We ran LAK on RhPtAl2 [Cmmm] and found that its density of states within about 0.4 eV of the Fermi level is 0.290 states/eV per atom.
We ran DFT-LDA on a phosphorus atom occupying a selenium lattice site (PSe) (site 3 of 4) in TaMo3S4Se4 [P1, No. 1] (on 1 of 8 sublattice sites) and found that its density of states within about 0.4 eV of the Fermi level is 0.400 states/eV per atom.
When a cadmium atom occupying a silver lattice site (CdAg) (next to 9 Ag and 5 Sc) in Sc2Ag3 [I4/mmm, No. 139] (on 1 of 15 sublattice sites) is calculated with hybrid DFT (HSE06), the substitution energy is 0.1 eV.
When a nanosheet of WMo4S4Se6 [Cm, No. 8] (2-layer) is calculated with r²SCAN+D3(BJ), the hole mass (harmonic mean over directions) is 1.211 m_e.